Formula, Case, Method, Remark, Result
HfCp2Me2 adsorbed on α-cristobalite SiO2(101) with 2.4 OSiMe3 and 2.4 OH per nm², "coverage 0.61 per nm², intact", rev-vdW-DF2//r²SCAN+rVV10, not checked against measurements; one of several forms of this termination, adsorption energy (negative if bound) -0.49 eV
β-Si3N4(0001) with 6.0 F and 6.0 NH per nm² and adsorbed HfI4, "coverage 0.67 per nm², intact", ωB97M-V//r²SCAN+rVV10, not checked against measurements, adsorption energy (negative if bound) -0.68 eV
"MoOCl4* on Zn-precovered Mo(110), 14.3 Zn nm⁻²", 1.12 nm² cell, optB88-vdW//rev-vdW-DF2, the same calculation in rev-vdW-DF2 missed its lab check on clean surfaces, adsorption energy (negative if bound) -2.62 eV
HNMe2 adsorbed on amorphous Al2O3 with 7.2 F per nm², "coverage 0.90 per nm², intact", RPBE-D3//r²SCAN+rVV10, "not checked against measurements; one small patch, and a learned potential made the glass; the surface is metastable, as it has a lower form", adsorption energy (negative if bound) -1.92 eV
WF6 adsorbate on TiN(111) capped with a saturated NH layer in place of the next N layer, "coverage 1.08 per nm², intact", vdW-DF2, not checked against measurements; an idealized termination, adsorption energy (negative if bound) -1.22 eV
Al(C2H5)2F adsorbed on the (110) facet of Al3Ta with Al as the terminating layer, -, optB88-vdW//rev-vdW-DF2, the same calculation in rev-vdW-DF2 missed its lab check, "adsorption energy (negative if bound) -1.74 eV; formation energy (against Al(s), CH4(g), HF(g) and H2(g)) -0.48 eV"
SiH3N(CH3)2 adsorbed on Si-terminated IrSi(011) (axes b < a < c) precovered with 3.8 PF3 per nm², 1.57 nm² cell, optB88-vdW//rev-vdW-DF2, the same calculation in rev-vdW-DF2 missed its lab check on clean surfaces, adsorption energy (negative if bound) -0.87 eV
"atomic Cl adsorbed on fluorinated rutile GeO2(110), with 5.6 terminal F and 5.6 bridging F per nm²", coverage 0.93 per nm², r²SCAN+rVV10, not checked against measurements; depends on the slab's thickness, adsorption energy (negative if bound) -0.20 eV; adsorption energy (against half a free Cl2 molecule) 1.11 eV
SiF3I adsorbed on Si-terminated C54-TiSi2(111), -, RPBE//rev-vdW-DF2, the same calculation in rev-vdW-DF2 missed its lab check, "adsorption energy (negative if bound) 0.16 eV; formation energy (against HF(g), SiH4(g), HI(g) and H2(g)) -3.82 eV"
"CF on a clean silicon (100) surface, p(2×2) reconstruction with asymmetric (buckled) dimers", "coverage 0.85 per nm², intact", rev-vdW-DF2//r²SCAN+rVV10, "the same calculation in r2SCAN+rVV10 missed its lab check; at best metastable, as a reacted form is lower in r2SCAN+rVV10", adsorption energy (negative if bound) -3.40 eV
NH3 adsorbed on Ru(0001) already carrying 9.8 NH adsorbates per square nanometre, 1.02 nm² cell, optB88-vdW//rev-vdW-DF2, "the same calculation in rev-vdW-DF2 missed its lab check on clean surfaces; the layer rearranges into a higher form than its reference, and a lower one may exist", adsorption energy (negative if bound) -0.52 eV; change in adsorption energy from the clean surface (positive if weaker) 0.65 eV
Al/Co-terminated CoAl(110) with adsorbed CH3NCH2, -, RPBE//rev-vdW-DF2, the same calculation in rev-vdW-DF2 missed its lab check, "adsorption energy (negative if bound) -0.94 eV; formation energy (against CH4(g), NH3(g) and H2(g)) 2.38 eV"
NbI5 adsorbed on the (10-12) facet of NbSi2 with Si as the terminating layer, -, rev-vdW-DF2, "this method missed its lab check; some starts fell apart, so it may be short-lived", "adsorption energy (negative if bound) -3.54 eV; formation energy (against Nb(s), HI(g) and H2(g)) -6.83 eV"
"EtOH adsorbed on hydroxylated bixbyite Y2O3(111), with 3.1 bridging OH per nm²", "coverage 0.52 per nm², intact", RPBE-D3//r²SCAN+rVV10, "not checked against measurements; at best metastable, as a reacted form is lower in r2SCAN+rVV10; a bond of the surface opens", adsorption energy (negative if bound) -1.07 eV
CH3NC(CH3)NCH2 adsorbed on the mixed cobalt/silicon-terminated (100) face of CoSi already covered with 6.8 SiCl species per square nanometer, 1.17 nm² cell, rev-vdW-DF2, "this method missed its lab check on clean surfaces; the layer rearranges into a higher form than its reference, and a lower one may exist; an adsorbed state may be short-lived; the layer has a lower arrangement that the search missed", adsorption energy (negative if bound) -1.90 eV; change in adsorption energy from the clean surface (positive if weaker) 1.22 eV
"MoO2Cl2 on the wurtzite ZnO (10-10) surface, bare", "coverage 0.75 per nm², intact", HSE06-D3//r²SCAN+rVV10, "not checked against measurements; partly dissociated, with a bond stretched by over 18%; at best metastable, as a reacted form is lower in r2SCAN+rVV10", adsorption energy (negative if bound) -2.92 eV
Rh(EtCp)(chd) adsorbed on Rh(111) precovered with 10.2 H per nm², "1.57 nm² cell, chd: 1,3-cyclohexadiene", rev-vdW-DF2, this method missed its lab check on clean surfaces, adsorption energy (negative if bound) -1.28 eV; change in adsorption energy from the clean surface (positive if weaker) 0.22 eV
"pyridine adsorbed on fluorinated monoclinic ZrO2(-111), with 18.0 F per nm²", "coverage 0.75 per nm², intact", HSE06-D3//r²SCAN+rVV10, "not checked against measurements; the surface is metastable, as it has a lower form; a bond of the surface opens", adsorption energy (negative if bound) -1.46 eV
"EtOH adsorbed on Si0.5Ge0.5(100)-(2×1), with one Cl on each dimer atom", "coverage 0.82 per nm², intact", rev-vdW-DF2//r²SCAN+rVV10, not checked against measurements; one random arrangement of the alloy, adsorption energy (negative if bound) -0.32 eV
W(110) with adsorbed MoO2Cl2 and no other surface species or termination layer, "coverage 0.88 per nm², intact", RPA@PBEsol//r²SCAN+rVV10, "not checked against measurements; the RPA's k-mesh may be too coarse; partly dissociated, with a bond stretched by over 18%; at best metastable, as a reacted form is lower in r2SCAN+rVV10", adsorption energy (negative if bound) -4.85 eV
HI on amorphous HfO2 with 6.7 OH/nm², "coverage 0.84 per nm², intact", ωB97M-V//r²SCAN+rVV10, "not checked against measurements; one small patch, and a learned potential made the glass; at best metastable, as a reacted form is lower in r2SCAN+rVV10", adsorption energy (negative if bound) -0.59 eV
C2H2 adsorbed on the Co(0001) surface, -, RPBE//rev-vdW-DF2, the same calculation in rev-vdW-DF2 missed its lab check, adsorption energy (negative if bound) -2.08 eV; formation energy (against CH4(g) and H2(g)) 2.46 eV
"atomic Cl adsorbed on Ge(111), with one Cl on each top Ge atom", coverage 0.80 per nm², rev-vdW-DF2//r²SCAN+rVV10, "not checked against measurements; a self-trapped state could be lower; the gap nearly closes, so it's sensitive to the cell and method; a bond of the surface opens", adsorption energy (negative if bound) -1.36 eV; adsorption energy (against half a free Cl2 molecule) 0.05 eV
AlCl2I adsorbed on the Al-terminated θ-CuAl2(001) surface, -, optB88-vdW//rev-vdW-DF2, the same calculation in rev-vdW-DF2 missed its lab check, "adsorption energy (negative if bound) -2.09 eV; formation energy (against Al(s), HCl(g), HI(g) and H2(g)) -5.25 eV"